At the r2SCAN+rVV10//rev-vdW-DF2 level, the reaction Al(CH3CH(CH2)CH3)2(CH3CH(CH3)O)* → Al(CH3CH(CH2)CH3)(CH3CH(CH3)O)* + CH3CH(CH2)CH3* on Al-terminated Al3Ti(110) (remark: this method puts whole depositions too far uphill) shows a ΔE_rxn (species adsorbed separately) of -0.23 eV.
At the rev-vdW-DF2 on r2SCAN+rVV10 geometries level, the reaction Zr-O + H2O → Zr-OH + H-O of one molecule with one Zr-O bond in amorphous ZrSiO4 (at one 2.09 Å bond picked for a low transition state, with the attacked Zr bonded to 5 O, and the leaving O to 3 Zr at angles of 98° and 149° to the bond) (remark: the same calculation in r2SCAN+rVV10 missed its lab check on reaction energies; a learned potential made the glass; other bonds change too; the search is unsure in glasses with a metal; the attacked bond doesn't fully break) shows a net reaction energy E_rxn (reference: molecule in vacuum and empty glass matrix, negative values favorable) of -1.07 eV.
According to optB88-vdW//r2SCAN+rVV10, the reaction N-H* + MoCl5 → N-MoCl4* + HCl at a full inhibitor layer of butanoic acid (bound by nPrCOOH + NH2* → C4H7O2* + NH3; 4.3 per nm²) on amorphous Si3N4 film surface with NH2 and NH site densities of 4.3 and 4.3 nm⁻², respectively (1.16 nm² periodic slab model) (remark: not checked against measurements; its edge-sharing tetrahedra may be unusually reactive; one patch of a glass that a learned potential made; the separated products may be too high; the slab has a lower form) has a net reaction energy with reactants and products at infinite separation of -0.18 eV.
According to optB88-vdW//rev-vdW-DF2, the reaction Al(acac)Cl* → AlCl* + acac* on Al-terminated θ-CuAl2(001) (acac: acetylacetonate) (remark: this method puts whole depositions too far uphill; the surface itself rearranges) has a ΔE_rxn (species adsorbed separately) of 0.70 eV.